First-principles data

## (10-10)-oriented GaN with a clean surface, etch step *GaCl + Cl2(g) → *GaCl-Cl + Cl (on 1 N) (Cl2 splitting its Cl-Cl bond; once the site has reacted with 1 Cl2), 0.99 nm² cell
RPBE//r2SCAN+rVV10 results
remark: not checked against measurements; other bonds change too; the product is barely a minimum; the product isn't quite the equation's
reaction energy from the separated reactants to the product: -1.37 eV

## amorphous Si40C44H60 (SiC:H, [H] = 42 at.%), reaction Si-CH3 + H2O → Si-OH + CH4 of one molecule with one Si-CH3 bond, at one 1.88 Å bond picked for a low transition state, with the attacked Si bonded to 2 C and 2 Si, and the leaving C to 3 H and 1 Si at angles of 108°, 109° and 114° to the bond
r2SCAN+rVV10 results
remark: this method missed its lab check on reaction energies; the glass is a bond-switching model
final-state energy relative to the free reactant molecule and pristine glass (by-product in the gas phase, negative if exoergic): -1.28 eV